Calculated properties

With r2SCAN+rVV10 with HSE06 band edges, we obtain for the point defect Vac_{W} in monoclinic Bi2WO4(TeO3)2 (C2/c, No. 15) a (2-/+) defect level above the top of the valence band of 1.34 eV, a (2-/+) defect level below the bottom of the conduction band of 2.56 eV, a (6-/2-) defect level above the top of the valence band of 1.81 eV and a (6-/2-) defect level below the bottom of the conduction band of 2.09 eV.
With r2SCAN, we obtain for a random substitutional alloy of HfxZr1−xSiO4 (x = 0.125) (I4_1/amd, No. 141) a formation energy of -3.42 eV/atom.